Calculated properties

Formula & Case & Method & Remark & Result \\
\hline
surface dissociation step C2H2(ad) → 2 CH(ad) on iridium(100) & - & harmonic transition-state theory on r2SCAN+rVV10//rev-vdW-DF2 & the same calculation in rev-vdW-DF2 missed its lab check on barriers & log10 of the forward rate constant in s⁻¹ (200 °C) 0.4; log10 of the forward rate constant in s⁻¹ (300 °C) 2.7; log10 of the forward rate constant in s⁻¹ (400 °C) 4.3; log10 of the backward rate constant in s⁻¹ (300 °C, per site at unit coverages) -3.5; log10 of the reaction probability per collision from the gas (300 °C) 0.0 \\
surface AlH(CH3)2 splitting into AlH(CH3) and CH3, all adsorbed, on Al/Ni-terminated NiAl(110) precovered with 2.4 C5H5 (Cp) per nm² & 1.64 nm² cell & harmonic transition-state theory on rev-vdW-DF2 & this method missed its lab check on clean surfaces' barriers; the layer rearranges into a higher form than its reference, and a lower one may exist; the search may have missed a lower arrangement of the layer & log10 of the forward rate constant in s⁻¹ (200 °C) 6.2; log10 of the forward rate constant in s⁻¹ (300 °C) 7.3; log10 of the forward rate constant in s⁻¹ (400 °C) 8.2 \\
the reaction SiBrI* → SiI* + Br* on Sc/Si-terminated ScSi(010) (axes c < a < b) & - & harmonic transition-state theory on RPBE//rev-vdW-DF2 & no saddle was found on the path; further bonds break past the saddle & log10 of the forward rate constant in s⁻¹ (200 °C) 11.7; log10 of the forward rate constant in s⁻¹ (300 °C) 12.0; log10 of the forward rate constant in s⁻¹ (400 °C) 12.3; log10 of the backward rate constant in s⁻¹ (300 °C, per site at unit coverages) -1.4 \\
the reaction Si3H8* → SiH3SiHSiH3* + H* on Si-terminated C54-TiSi2(111) precovered with 5.9 I per nm² & 1.36 nm² cell & harmonic transition-state theory on RPBE//rev-vdW-DF2 & it may split as it lands; the layer has a lower arrangement that the search missed; the reactant is unbound in this method, so this means little & log10 of the forward rate constant in s⁻¹ (200 °C) -6.9; log10 of the forward rate constant in s⁻¹ (300 °C) -3.8; log10 of the forward rate constant in s⁻¹ (400 °C) -1.5 \\
the reaction Ru(Me-amd)2(CO)2* → Ru(CH3NC(CH3)NCH2)(Me-amd)(CO)2* + H* on Ru(0001) precovered with 5.0 CH3 per nm² & 1.59 nm² cell, Me-amd: N,N'-dimethylacetamidinate & harmonic transition-state theory on r2SCAN+rVV10//rev-vdW-DF2 & the same calculation in rev-vdW-DF2 missed its lab check on clean surfaces' barriers; may be too fast, as any rise to the separated fragments isn't counted & log10 of the forward rate constant in s⁻¹ (200 °C) 8.5; log10 of the forward rate constant in s⁻¹ (300 °C) 9.4; log10 of the forward rate constant in s⁻¹ (400 °C) 10.1 \\
Ta(HI)(NH)I4* dissociation into Ta(NH)I4* + HI* on the nitrogen-terminated (10-11) surface of ε-TaN & - & harmonic transition-state theory on rev-vdW-DF2 & this method missed its lab check on barriers; further bonds break past the saddle & log10 of the forward rate constant in s⁻¹ (200 °C) 12.2; log10 of the forward rate constant in s⁻¹ (300 °C) 12.2; log10 of the forward rate constant in s⁻¹ (400 °C) 12.2 \\
reaction Co(acac)3* → Co(acac)2* + acac* on Si-terminated CoSi2(111) precovered with 6.1 H per nm² & 1.49 nm² cell, acac: acetylacetonate & harmonic transition-state theory on RPBE//rev-vdW-DF2 & DFT didn't follow the whole path; may be too fast, as any rise to the separated fragments isn't counted; the reactant is unbound in this method, so this means little & log10 of the forward rate constant in s⁻¹ (200 °C) 11.4; log10 of the forward rate constant in s⁻¹ (300 °C) 11.9; log10 of the forward rate constant in s⁻¹ (400 °C) 12.3 \\
the reaction ScCp2Cl* → ScCp2* + Cl* on Al/Sc-terminated Al3Sc(111) precovered with 2.5 (Cp) per nm² & 2.03 nm² cell & harmonic transition-state theory on rev-vdW-DF2 & this method missed its lab check on clean surfaces' barriers; an adsorbed state may be short-lived; the surface itself rearranges; may be too fast, as any rise to the separated fragments isn't counted & log10 of the forward rate constant in s⁻¹ (200 °C) 3.2; log10 of the forward rate constant in s⁻¹ (300 °C) 4.7; log10 of the forward rate constant in s⁻¹ (400 °C) 5.8 \\
MoI4* dissociation to MoI3* + I* on NH/Mo(110) with 10.7 NH species/nm² & 1.12 nm² cell & harmonic transition-state theory on RPBE//rev-vdW-DF2 & the layer rearranges into a higher form than its reference, and a lower one may exist; the barrier may be far too high, as the path may not begin at the reactant's lowest pose; may be too fast, as any rise to the separated fragments isn't counted & log10 of the forward rate constant in s⁻¹ (200 °C) 10.8; log10 of the forward rate constant in s⁻¹ (300 °C) 11.1; log10 of the forward rate constant in s⁻¹ (400 °C) 11.4 \\
the reaction CO2* → CO* + O* on Al/Cu-terminated η2-CuAl(001) (axes b < c < a) & - & harmonic transition-state theory on r2SCAN+rVV10//rev-vdW-DF2 & the same calculation in rev-vdW-DF2 missed its lab check on barriers & log10 of the forward rate constant in s⁻¹ (200 °C) 3.0; log10 of the forward rate constant in s⁻¹ (300 °C) 4.8; log10 of the forward rate constant in s⁻¹ (400 °C) 6.2; log10 of the backward rate constant in s⁻¹ (300 °C, per site at unit coverages) 6.7; log10 of the reaction probability per collision from the gas (300 °C) 0.0 \\
dissociation of adsorbed SiHCl3 into adsorbed SiCl3 and H on Cl-covered, Si-terminated tetragonal WSi2(112) (8.0 Cl nm⁻²) & 1.24 nm² cell & harmonic transition-state theory on rev-vdW-DF2 & this method missed its lab check on clean surfaces' barriers; the surface itself rearranges; the layer rearranges into a lower form than its reference; counts from the reactant's rearranged layer; the top may be too high, as its layer is in a higher form than the reactant's; may include a further rebuilding of the surface; may be too fast, as any rise to the separated fragments isn't counted & log10 of the forward rate constant in s⁻¹ (200 °C) -18.5; log10 of the forward rate constant in s⁻¹ (300 °C) -13.2; log10 of the forward rate constant in s⁻¹ (400 °C) -9.5 \\
Si3H8* → SiH3SiH2* + SiH3* over CoSi(100) terminated by Co and Si, Cl precoverage 8.5 nm⁻² & 1.17 nm² cell & harmonic transition-state theory on optB88-vdW//rev-vdW-DF2 & the same calculation in rev-vdW-DF2 missed its lab check on clean surfaces' barriers; the surface itself rearranges; it may split as it lands; no saddle, and the path may rise further & log10 of the forward rate constant in s⁻¹ (200 °C) -14.6; log10 of the forward rate constant in s⁻¹ (300 °C) -9.7; log10 of the forward rate constant in s⁻¹ (400 °C) -6.2 \\